Computed values

When the product complex of the gas-phase protolysis Cu(iPr-amd) + CH3OH → Cu(CH3O) + HiPr-amd (singlet; HiPr-amd: N,N'-diisopropylacetamidine, iPr-amd: N,N'-diisopropylacetamidinate) is calculated with ωB97X-D3(BJ), the H–N separation for the bond created by the reaction is 1.01 angstrom and the H–N Mayer BO (bond made in the reaction) is 0.98.

When the Al adatom on Al/Hf-terminated CrB-type HfAl(001) (ideal cut) is calculated with PBEsol + transition-state theory with r2SCAN vibrations (remark: the same calculation in r2SCAN missed its lab check on pure metals' adatoms; this ideal face wouldn't be stable in equilibrium), the log₁₀(D_⊥ / cm² s⁻¹) of the defect at 300 °C, perpendicular to [100] is -14.9.